Computed values

Task: estimate the GGA-PBEsol result for C2CuGaO6 [R-3, #148].
Answer: shear modulus (Hill average) 25.80 GPa, Young's modulus (Hill average) 71.71 GPa, elastic constant C11 231.9 GPa, elastic constant C12 98.36 GPa and elastic constant C13 65.58 GPa

Q: What does GGA-PBEsol give for ordered In0.75Ga0.25P [Cmmm, #65]?
A: The lowest optical phonon at the zone centre (negative if imaginary) is 48.54 cm⁻¹.